Computed values

Formula, Symmetry, Method, Remark, Result
trigonal Mn₂BiBr, P3m1, DFT (PBE), -, hole effective mass (harmonic mean over directions) 0.430 m0; max. atomic spin moment ms 3.942 Bohr magnetons
rhombohedral BaSrPI, R3m, DFT (PBE), doubtful, hole effective mass (harmonic mean over directions) 1.554 m0